{"compound": "CuAu-ordered CuInS2", "space_group": "P-4m2", "method": "HSE06", "computed band gap [eV]": 1.20, "lab value": "CuInS2 (tetragonal, I-42d): band gap 1.5 eV (direct)"}
{"compound": "Sn3Si7", "space_group": "I-4m2", "system": "-1% biaxial strain in the (001) plane", "method": "HSE12s", "computed band gap [eV]": 0.00}
{"compound": "orthorhombic Ba3Y", "space_group": "Pmm2", "method": "HSE06", "cell volume per atom [Å³ per atom]": 53.5}
{"compound": "15R-SiC", "space_group": "R3m", "system": "-0.8% biaxial strain in the (11-20) plane", "method": "vdW-DF3-opt2", "computed minimum vertical band gap [eV]": 3.251, "lab value": "unstrained SiC (3C, F-43m): smallest direct gap 6.0 eV (298 K)"}
{"compound": "cubic CuGaSn", "space_group": "F-43m", "method": "PBEsol", "remark": "without LO-TO splitting", "highest-frequency Γ mode without LO–TO splitting [cm-1]": 167}
{"compound": "tetragonal PtLiZn", "space_group": "I4mm", "system": "in the PtAuZn lattice", "method": "PBEsol", "electrical resistivity at 300 K [uOhm cm]": 10.5}
{"compound": "CsBiSeTe", "space_group": "R3m", "method": "r2SCAN", "remark": "without LO-TO splitting", "highest-frequency Γ mode without LO–TO splitting [cm-1]": 141}
{"compound": "rhombohedral Zn3In2Se6", "space_group": "R3", "method": "PET-OMat-S+D3(BJ) (machine-learned potential)", "K_0 [GPa]": 42}
{"compound": "rhombohedral Cd3Zn4Se7", "space_group": "R3", "method": "PBEsol", "cell volume per atom [Å³ per atom]": 24.6}
{"compound": "stannite-type Cu2HgGeTe4", "system": "in the Cu2HgSiTe4 lattice", "method": "HSE06", "computed band gap [eV]": 0.40}
{"compound": "KIO3", "space_group": "P63", "method": "PBEsol", "remark": "without LO-TO splitting", "highest-frequency Γ mode without LO–TO splitting [cm-1]": 803}
{"compound": "cubic Al3Y", "space_group": "Pm-3m", "system": "in the Mg3Y lattice", "method": "PBEsol", "lowest zone-center optical phonon frequency (negative if imaginary) [cm-1]": 75.56}